Simulation summary

Compound & Symmetry & System & Theory & Remark & Surface energy relative to the bulk and H2 molecules [J/m²] \\
\hline
GeSi$_{5}$(010) surface & Imm2, orthorhombic & slab thickness 11.6 Å, H-passivated & MACE-MPA-0 (machine-learned potential) & - & 0.026 \\
GeSi$_{2}$(001) surface & C2/c, monoclinic & slab thickness 6.5 Å, H-passivated & PET-OMat-S (machine-learned potential) & - & 0.100 \\
SnSi$_{2}$Ge$_{3}$(100) surface & I$\bar{4}$m2, tetragonal & slab thickness 4.1 Å, H-passivated & r²SCAN & - & 0.264 \\
SnSi$_{3}$(010) surface & Fmm2, orthorhombic & slab thickness 4.8 Å, H-passivated & optB88-vdW & - & 0.302 \\
SnSi5 & P3m1 & (11-20) surface, 4.0 Å film, hydrogen-capped & MACE-MPA-0 (machine-learned potential) & - & 0.006 \\
SnGe3 & R3m & (11-20) surface, 4.2 Å film, hydrogen-capped & PET-OMAD-S (machine-learned potential) & - & 0.327 \\
Si(111) surface & - & slab thickness 12.6 Å, H-passivated & rSCAN & doubtful: it includes the strain energy of another functional's geometry & 0.099 \\
3C-SiC & F-43m & (110) surface, 6.2 Å film, hydrogen-capped & rSCAN & doubtful: it includes the strain energy of another functional's geometry & -0.090 \\
4H-Ge & P63/mmc & (0001) surface, 20.0 Å film, hydrogen-capped & rSCAN & doubtful: it includes the strain energy of another functional's geometry & 0.265 \\
alpha-Sn & Fd-3m & (110) surface, 14.1 Å film, hydrogen-capped & PET-OMat-S (machine-learned potential) & - & 0.414 \\
SiGe(001) surface & Pmma, orthorhombic & slab thickness 22.4 Å, H-passivated & SCAN & doubtful: it includes the strain energy of another functional's geometry & 0.701 \\
SnGeSi(001) surface & C2/m, monoclinic & slab thickness 10.6 Å, H-passivated & GGA-PBE & - & 0.567 \\
SnSiGe$_{2}$(11$\bar{2}$0) surface & R3m, rhombohedral & slab thickness 4.1 Å, H-passivated & GGA-PBE & doubtful: it includes the strain energy of another functional's geometry & 0.237 \\
Ge$_{4}$Si(001) surface & C2/m, monoclinic & slab thickness 16.5 Å, H-passivated & PET-OMAD-S (machine-learned potential) & - & 0.464 \\
Ge$_{7}$Si(110) surface & C2/m, monoclinic & slab thickness 13.0 Å, H-passivated & PBE+D3 & doubtful: it includes the strain energy of another functional's geometry & 0.419 \\
SnGe(110) surface & F$\bar{4}$3m, cubic & slab thickness 6.5 Å, H-passivated & GGA-PBE & - & 0.323 \\
C & Fd-3m & (111) surface, 14.4 Å film, hydrogen-capped & DFT-LDA & - & -1.065 \\
Sn$_{2}$GeSi(11$\bar{2}$0) surface & R3m, rhombohedral & slab thickness 8.5 Å, H-passivated & r²SCAN & doubtful: it includes the strain energy of another functional's geometry & 0.113 \\
GeSi$_{3}$(010) surface & Imm2, orthorhombic & slab thickness 19.2 Å, H-passivated & PET-MAD-S 1.6 (machine-learned potential) & - & 0.269 \\
SnSi$_{2}$(010) surface & Imm2, orthorhombic & slab thickness 12.3 Å, H-passivated & PET-MAD-S 1.6 (machine-learned potential) & - & 0.407 \\
SnGe$_{5}$(010) surface & Imm2, orthorhombic & slab thickness 18.5 Å, H-passivated & PET-OMAD-S (machine-learned potential) & - & 0.328 \\
Ge$_{2}$Si(100) surface & C2/m, monoclinic & slab thickness 11.9 Å, H-passivated & GGA-PBEsol & - & 0.285 \\
SnGe$_{4}$(100) surface & C2/m, monoclinic & slab thickness 12.1 Å, H-passivated & GGA-PBE & - & 0.389 \\
Ge5Si & Imm2 & (010) surface, 6.1 Å film, hydrogen-capped & r²SCAN & - & 0.335 \\